First-principles data

compound	space group	case	method	remark	highest zone-center phonon [cm⁻¹]
tetragonal MgLi₈	No. 139	-	PET-OMAD-S (machine-learned potential)	doubtful: it relaxed to a cell whose proportions differ from the given one's by over 8%; without LO-TO splitting	309
tetragonal Re₈Ge	No. 139	-	SevenNet-0 (machine-learned potential)	without LO-TO splitting	162
rhombohedral Hf₂MnCo₃	No. 166	-	DFT-LDA	without LO-TO splitting	332
γ-TiAl	-	-	r2SCAN meta-GGA	without LO-TO splitting	316
monoclinic NdBiO₂Te	No. 11	-	MACE-MPA-0 (machine-learned potential)	without LO-TO splitting	423
PdAu6Ga	I4/mmm	-	PET-OMat-S (machine-learned potential)	without LO-TO splitting	154
orthorhombic C₃H₂₀N₄S₁₀	No. 42	0.5 GPa	rVV10	without LO-TO splitting	3075
tetragonal FeZn₂Ag	No. 123	-	GGA-PBEsol	without LO-TO splitting	251
tetragonal CaZnBiSb	No. 139	-	PET-OMat-S (machine-learned potential)	without LO-TO splitting	164
CdPb4Se3Te2	Cm	-	GGA-PBEsol	without LO-TO splitting	131
tetragonal NiZr₄N₅	No. 87	-	PET-OMat-S (machine-learned potential)	without LO-TO splitting	525
NbFeIr2	P4/mmm	-	HSE06 hybrid DFT	doubtful; without LO-TO splitting	233
orthorhombic Pu	No. 70	ε_biax = +3.6% in the (010) plane, all other strains zero	GGA-PBEsol	without LO-TO splitting	146
hexagonal ZrNi₇	No. 187	-	PET-OMat-S (machine-learned potential)	without LO-TO splitting	270
tetragonal TiNiC₂	No. 129	-	HSE06 hybrid DFT	without LO-TO splitting	1368
tetragonal HfZrTiO₆	No. 107	-	MACE-MPA-0 (machine-learned potential)	without LO-TO splitting	670